Simulation summary

formula	symmetry	system	functional	remark	result	experiment
inverse spinel triiron tetraoxide	-	-	AM05	doubtful: the run may have ended in a false, metastable or unconverged electronic or spin state	largest local magnetic moment (spin contribution) 3.765 μB	ordered moment = 4 μB (powder, for Fe, 298 K, A (tetrahedral) site, room temperature uncertain)
La2IrTe	R-3m	-	BEEF-vdW	-	formation enthalpy -1.18 eV atom⁻¹	-
monoclinic Cu$_2$ZnSnO$_4$	C2/m	-	HSE06 hybrid DFT	-	theoretical E$_{gap}$ 1.81 eV	-
rhombohedral MgAl$_2$GeO$_6$	R3	-	r²SCAN+D3(BJ)-ATM	-	CBM effective mass 0.42 m0	-
orthorhombic HfNbC	Pmn2$_1$	-	HSE03	-	density of states N(E) averaged over approximately E$_F$ ± 0.2 eV 0.327 states/eV per atom	-
chalcopyrite copper aluminium ditelluride	-	-2.4% (001) biaxial strain	DFT (PBEsol)	-	strain energy 7.208 meV/atom; ⟨σ$_∥$⟩ (tension positive) -1.836 GPa	-
rhombohedral Au$_3$TaSSe$_3$	R3m	-	r2SCAN meta-GGA	-	theoretical lowest direct bandgap 1.151 eV	-
rhombohedral HgPb$_3$Se$_3$Te	R3m	at a pressure of 4 GPa	DFT (PBEsol)	-	V/N 24.8 Å3/atom	-
rhombohedral In$_3$Al$_2$P$_3$Sb$_2$	R3m	+2.25% [11$\bar{2}$0]/[0001] shear strain	HSE06 hybrid DFT	-	theoretical lowest direct bandgap 0.230 eV; strain energy 1.255 meV/atom; stress in shear 0.660 GPa	-
rhombohedral elemental ruthenium	R$\bar{3}$m	-	DFT (PBEsol)	without LO-TO splitting	highest phonon wavenumber at q = 0 (without LO–TO splitting) 271 cm⁻¹	-
tetragonal Ga$_2$AlPAs$_2$	I$\bar{4}$m2	+0.8% (001) biaxial strain	PET-OMAD-S (machine-learned potential)	-	V/N 22.1 Å3/atom	-
rhombohedral CdGa$_4$Bi$_4$Te	R3m	-1.5% (11$\bar{2}$0) biaxial strain	r2SCAN meta-GGA	-	unit-cell edge length a 4.478 Å; lattice parameter c 54.70 Å; D$_{calc}$ 7.016 g/cm3; average nearest-neighbour interatomic distance 2.723 Å; minimum distance from Cd to its nearest neighbors 2.821 Å; longest center-to-vertex distance in the Cd coordination polyhedron 2.839 Å	-
trigonal Cs$_3$ClI$_2$	P$\bar{3}$m1	-	r²SCAN+D4	-	V/N 52.2 Å3/atom	-
tetragonal BaPdGe$_3$	I4mm	-	r2SCAN meta-GGA	-	density of states N(E) averaged over approximately E$_F$ ± 0.2 eV 0.384 states/eV per atom	-
hexagonal hafnium(IV) telluride	P6$_3$mc	-	LDA+SOC	-	density of states N(E) averaged over approximately E$_F$ ± 0.2 eV 0.317 states/eV per atom	-
tetragonal SrCoRuGe$_2$	I$\bar{4}$m2	-	HSE06 hybrid DFT	without LO-TO splitting	highest phonon wavenumber at q = 0 (without LO–TO splitting) 316 cm⁻¹	-